{"formula": "4H-SiC", "case": "Mg(Si)-P(C) pair, 4H polytype, charge state +1, quasi-C3v point group", "xc": "PBEsol at r2SCAN's lattice", "remark": "the ground state's spin is unsure", "mean Mg–C distance over 3 neighbors of the defect Mg atom in a 96-site cell with one k-point [Å]": 2.068}